Calculated properties

ordered Cd0.25Zn0.75S [P-4m2, no. 115], substitutional Ga on the Zn site (Ga_Zn) (site 1 of 2), 1 out of 12; HSE06 hybrid DFT (remark: doubtful: it includes the strain energy of another functional's geometry); substitution energy: 1.82 eV
AgPt2Mg4 [R-3m, no. 166], neutral H interstitial (H_i), 28-site supercell; vdW-DF2; density of states within about 0.4 eV of the Fermi level: 0.318 states/eV per atom
Al3InP2As2 [Cm, no. 8]; HSE06 hybrid DFT; lattice constant a: 13.30 Å; lattice constant b: 4.019 Å; lattice constant c: 6.961 Å; density: 3.694 g/cm³; mean distance to the nearest neighbour: 2.410 Å; β of the conventional cell: 100.0 °
Ga2Nb4BC [P-31m, no. 162]; DFT (PBEsol); density of states within about 0.4 eV of the Fermi level: 0.361 states/eV per atom
Hf4NiAl [P4/mcc], neutral Ni vacancy, 24-atom cell, from the pure elements; DFT (PBEsol); defect formation energy: 2.33 eV
PdRhLa2Ge4 [Amm2, no. 38], (110) surface plane, slab thickness = 6.2 Å; HSE06 hybrid DFT (remark: doubtful: it includes the strain energy of another functional's geometry); surface energy: 1.12 J/m²
MoZrN2 [R-3, no. 148], neutral vacancy on the Mo sublattice (V_Mo) (site 1 of 2), 48-site supercell; DFT-LDA; density of states within about 0.4 eV of the Fermi level: 0.330 states/eV per atom
GaAuTi4C2 [P-6m2, no. 187]; vdW-DF2 (remark: doubtful: it includes the strain energy of another functional's geometry); energy of formation: -0.66 eV per atom
Pt10Se15STe4 [P1, no. 1]; rVV10; density of states within about 0.4 eV of the Fermi level: 0.336 states/eV per atom
TiPdNiSn [F-43m]; DFT-LDA (remark: doubtful: it includes the strain energy of another functional's geometry); energy of formation: -0.52 eV per atom
AlCo5NbTi [P4/mmm, no. 123], neutral vacancy on the Al sublattice (V_Al), 32-site supercell; r2SCAN meta-GGA; density of states within about 0.4 eV of the Fermi level: 0.490 states/eV per atom; spin polarisation near the Fermi level: -31.93 %; net spin moment of the cell: 6.358 μB; largest spin moment on one atom: 1.324 μB
RuNi4Ga5 [P4/mmm]; r2SCAN-L; density of states within about 0.2 eV of the Fermi level: 0.477 states/eV per atom